DFT results

compound, system, functional, remark, "adsorption energy for molecular (undissociated) adsorption, negative if favorable [eV]"
amorphous HfO2 with 6.7 OH per nm², "bis(ethylcyclopentadienyl)ruthenium adsorbed on a full inhibitor layer of bis(dimethylamino)dimethylsilane (bound by SiMe2(NMe2)2 + H* → SiC4H12N* + C2H7N; 1.7 per nm²), less one molecule per cell,, 1.19 nm² cell", optB88-vdW//r2SCAN+rVV10, not checked against measurements; one patch of a glass that a learned potential made, -1.58